Computed values

compound  symmetry  case  functional  remark  result
amorphous SiC:H with a hydrogen content of 42 at.% (simulation cell Si40C44H60)  -  one NH3 molecule, at one cell's lowest site, centred 2.15 Å from the nearest atom of the undisturbed glass, closest contact H to H 1.98 Å  r²SCAN on r²SCAN+rVV10 geometries  not checked against measurements; the glass is a bond-switching model  solution energy (relative to the free gas, negative if bound) 0.23 eV
the reaction SiCH3* + H* → CH4* + Si* on Si-terminated C54-TiSi2(111)  -  -  r²SCAN+rVV10//rev-vdW-DF2  the same calculation in rev-vdW-DF2 missed its lab check  transition-state energy relative to the separately adsorbed reactants 2.33 eV
vacuum-separated Hf0.5Zr0.5O2 (001) slab containing 2 cation planes and constructed from the tetragonal structure (space group P42/nmc)  -  indexed on a 3.6 × 3.6 × 5.2 Å cell, Hf and Zr in alternate planes, in-plane lattice relaxed, with areas as cut, bare, held to its symmetry  r²SCAN+rVV10  not checked against measurements; keeps its phase only while its symmetry is held  mean Bader charge of the cations in cation layer 1, counted inward from the surface and averaged over the two faces 2.60 e
monoclinic (P21/c) ZrO2 with Si on 6.25% of the cation sites  -  clamped to the polar phase's (111) plane at -2% biaxial strain, in its own lowest orientation, one quasi-random Zr30Si2O64 cell  PBEsol  not checked against measurements; the monoclinic phase is strongly distorted  average low-frequency dielectric constant at constant strain 23.4; εr,⊥ (static, clamped), long axis ~55° and twofold axis ~55° to the film's normal, normal within its acute angle 20.8; ε∞ (mean) 5.21; lowest principal static dielectric constant at constant strain 17.6; intermediate principal static dielectric constant at constant strain 22.6; greatest principal value of the static relative permittivity tensor at zero strain change 30.0
aqueous conversion of [Cd(C5H7O2)(H2O)5]⁺ (pentagonal bipyramidal, singlet, ligand bound by 2 carbonyl O) to [Cd(C5H7O2)(H2O)3]⁺ (trigonal bipyramidal, singlet, ligand bound by 2 carbonyl O)  -  balanced by liquid water; ligand, in any protonation state: acetylacetonate  r²SCAN-D4/SMD//B3LYP-D4 with no outer waters  not checked against measurements  ΔG° at 25 °C -4.1 kJ mol⁻¹
AlH(CH3)I* dissociation to Al(CH3)I* + H* on the Al3Sc(111) surface exposing both Al and Sc  -  -  rev-vdW-DF2  -  transition-state Al–H bond length for the bond being broken 2.12 angstrom; absolute value of the transition-state imaginary frequency, frozen slab 291 cm-1; net Bader charge on the adsorbate in the activated complex -1.10 e; ZPE(TS) − ZPE(reactant state) -0.04 eV
cyclo-[CCCHCHCH] on Al-terminated Al3Ti(110)  -  -  rev-vdW-DF2  -  net QTAIM charge on the adsorbate -2.39 e; ΔΦ_ads at an area of 1.4 nm² per adsorbate -0.25 eV; ω_max of the adsorbate (harmonic) 3120 cm-1
wurtzite ZnO  P63mc  Ni on Zn's site, in its lowest form at each charge  r2SCAN  not checked against measurements  V_rel (q = 0) -0.4 Å3; rate of change of formation energy with (001) in-plane biaxial tensile strain at charge 0 -13 meV/%; rate of change of the formation energy with uniaxial-stress tensile strain along [100], q = 0, lowest value over orientations -10 meV/%; maximum ∂E_form/∂ε over orientations, uniaxial tension along [100] with lateral relaxation, charge state 0 9 meV/%
180° ferroelectric domain wall lying in the (10-10) plane of wurtzite BN  -  the zigzag inversion boundary IDB*, at -2% biaxial strain across the polar axis  r²SCAN+rVV10  this method missed its lab check  expansion perpendicular to the domain wall 2 pm
CoF* → Co* + F* on CoSi(100) (Co/Si termination)  -  -  harmonic transition-state theory on r²SCAN+rVV10//rev-vdW-DF2  the same calculation in rev-vdW-DF2 missed its lab check on barriers; the energy of spin polarization is rev-vdW-DF2's; the saddle has no imaginary mode on a rigid slab; the slab's lower magnetic state isn't used  base-10 logarithm of the forward reaction rate constant in s⁻¹ at 200 °C 5.3; base-10 logarithm of the forward reaction rate constant in s⁻¹ at 300 °C 6.6; base-10 logarithm of the forward reaction rate constant in s⁻¹ at 400 °C 7.6; log10 of the backward rate constant in site⁻¹ s⁻¹ at 300 °C and unit coverages 7.4
single Ru atom on freestanding pristine monolayer PtS2 in the 1T phase  -  -  RPBE on r²SCAN+rVV10 geometries  the same calculation in r2SCAN+rVV10 missed its lab check; may not be converged  binding strength at the deepest site, measured from the isolated atom (positive if bound) 3.60 eV; ΔETS for atom permeation, referenced to the gas-phase atom -1.44 eV
trigonal YOF  -  Ti at an interstitial site  DD-RSH-CAM  a lower state may be missing; this method missed its lab check on levels  zero-phonon line (ZPL) for electron capture at q = +3 5.07 eV; reorganization energy for electron capture by the q = +3 defect 1.39 eV; ⟨ħω⟩ (e⁻ capture, initial q = +3) 62 meV; lower limit of the Huang-Rhys parameter for electron capture at q = +3 22.2; classical electron capture barrier ΔEb (initial charge +3) 2.44 eV; emission peak energy for radiative electron capture in charge state +3 3.68 eV
gas-phase reaction GeH3(NEtMe) → GeH4 + MeN=CHMe  -  -  transition-state theory on PBE0-D3(BJ)  not checked against measurements  base-10 logarithm of the high-pressure limiting rate constant (in s⁻¹) at 200 °C -19.5; base-10 logarithm of the high-pressure limiting rate constant (in s⁻¹) at 300 °C -13.7; base-10 logarithm of the high-pressure limiting rate constant (in s⁻¹) at 400 °C -9.6
Si3N4/Al0.25Ga0.75N structure with polar interfaces  -  Si atom (bonded to 4 N at 1.72 to 1.94 Å; 0.0 Å from the defect's centre; 0.6 Å into the amorphous Si3N4 from the interface at the N face (000-1) of Al0.25Ga0.75N) at a Si dangling bond (backed by three N) (charge +1; 0.6 Å into the amorphous Si3N4 from the interface at the N face (000-1) of Al0.25Ga0.75N) in a stack  PBEsol ΔSCF on HSE06 geometries  atoms' shifts narrowly missed their lab check; one small model of the interface; the frozen core made Si's shifts 12% too large in test molecules  ΔBE (Si 2p, same atom, with defect minus without) 0.95 eV; initial-state component of the Si 2p CLS vs. the same atom in the defect-free cell 1.10 eV; ΔEB^final(Si 2p), screening term only, vs. the same atom without the defect -0.15 eV
bilayer SnS2 stacked AbC AcB with one layer rotated in plane by 180°  -  at +4% biaxial strain, sites lettered from the bottom, anions in capitals  rev-vdW-DF2  not checked against measurements  computed band gap Eg 1.15 eV
unsupported (111) thin film of brookite-phase TiO2 with 4 cation layers  -  indexed on a 9.2 × 5.4 × 5.1 Å cell, bare  one-shot HSE06 on r²SCAN+rVV10 orbitals and geometries  not checked against measurements; one-shot gaps come out too wide in this compound; the k-mesh can miss a band edge  electron affinity from the bulk CBM, averaged over both surfaces 4.02 eV
the reaction CH3NCH2* → CH3NCH* + H* on W(110)  -  -  optB88-vdW//rev-vdW-DF2  the same calculation in rev-vdW-DF2 missed its lab check  activation energy (Ea) relative to the adsorbed reactant state 0.30 eV; apparent activation energy relative to the gas-phase reactant -2.41 eV
gas-phase protolysis MoH2Cp2 + HCOOH → MoH2(HCOO)Cp + CpH  -  -  ωB97X-D3(BJ)  -  length of the newly formed H–C bond in the second product 1.11 angstrom; H-C Mayer BO (bond formed, product 2) 0.92
clean Cu(111) surface after uptake of 1.5 Br atoms/nm²  -  0.66 nm² cell  r²SCAN+rVV10  -  nbb,broken per simulation cell 0.0
cubic BAs  F-43m  Mg on B's site  r²SCAN with HSE06 band edges  a further charge may be stable; this method missed its lab check  highest stable defect charge state 0.00 e; lowest value of q among the stable charge states -1 e
substitutional W on the Ta site in amorphous Ta40W35Si25  -  mean over sites  RPBE on r²SCAN geometries  not checked against measurements; a learned potential made the glass; only 2 sites gave a value  ΔE_sub, reference: bulk W, bulk Ta 0.52 eV
Si–Si bond rupture in aqueous medium with HCl as the etching species (silicon represented by the cluster Si(SiH3)F2–SiH3)  -  3 further explicit waters, etchant at 1 mol/L, its parts already together, associative path  ωB97M-V/C-PCM//B3LYP-D4  this method missed its lab check  G(reactant complex) − G(separated reactants) at 25 °C 22.4 kJ mol⁻¹; relative Gibbs energy of the intermediate adduct (25 °C, separated reactants taken as zero) 33.0 kJ mol⁻¹; Gibbs free energy change from the separate reactants to transition state 2 (Si–Si bond rupture with 2 H transfers) at 25 °C 123.6 kJ mol⁻¹; relative free energy of the product complex (PC) at 25 °C, with the sum of the isolated reactants set to zero -67.8 kJ mol⁻¹
low-density amorphous structure of InGaZnO4 at 5.53 grams per cubic centimetre  -  In atom (neighbours O at 2.07, 2.14, 2.17 and 2.30 Å; H at 1.82 Å; nearest metal Ga at 2.96 Å; 1.82 Å from the defect) at an O vacancy holding one H (charge +1; as H on metal; the missing O was bonded to 2 In and 1 Ga; nearest metals In at 2.1 Å, In at 2.2 Å, Ga at 2.9 Å, Zn at 3.8 Å and Zn at 4.1 Å)  LAK ΔSCF on r²SCAN geometries  not checked against measurements; a learned potential made the glass; without the cell's charged background, about 0.2 eV higher per unit of positive charge  In 3d core-level shift (CLS) from the mean In binding energy in the pristine film 0.56 eV
isolated slab with 6 metal-atom layers built from bulk ferroelectric Pca21 ZrO2 in the (011) orientation  -  polar axis c, with 1 × (F⁻ added on the positive face and O replaced by F on the negative face) per 38 Å² cell  LDA on r²SCAN+rVV10 geometries  not checked against measurements  surface energy (mean of both faces, relative to the crystal and free HF and H2O at 0 K) 1.03 J/m2; energy measured from bulk monoclinic (P21/c) and reservoirs of free HF and H2O at 0 K 447.1 meV per cation; parent-crystal ΔE vs. bulk monoclinic (P21/c) 40.1 meV per cation; E_vac(P+ face) − E_vac(P− face) 1.73 eV